DFT results

* CdCN2 in R-3m, (11-20) surface, 5.3 Å film: r²SCAN+D3(BJ) CBM depth below vacuum 2.57 eV
* UBi$_{2}$O$_{6}$(11$\bar{2}$0) slab in P$\bar{3}$m1, #164, 3.9 Å film: r²SCAN+D4 CBM depth below vacuum 3.90 eV
* Li$_{5}$CuO$_{4}$(1 0 0) slab in P$\bar{1}$, #2, 6.6 Å film: GGA-PBEsol CBM depth below vacuum 3.01 eV
* W4SnS10 in Cm, sheet, 2 layers: GAM (remark: doubtful) CBM depth below vacuum 5.31 eV
* ordered Cd$_{0.8}$Hg$_{0.2}$Se$_{0.4}$Te$_{0.6}$(0 1 0) slab in R3m, #160, 9.0 Å film: r²SCAN+D3(BJ) CBM depth below vacuum 4.04 eV
* CaInBr$_{3}$, (010) thin film, about 14 Å thick, with Li for the outermost In: HSE CBM depth below vacuum 2.44 eV
* GaBNP, neutral V$_\text{Ga}$ center in a sheet, 32-atom cell: HISS (remark: doubtful) CBM depth below vacuum 5.44 eV
* thallous bromide(11$\bar{2}$0) slab in P6$_{3}$/mmc, #194, 11.2 Å film: r²SCAN CBM depth below vacuum 2.88 eV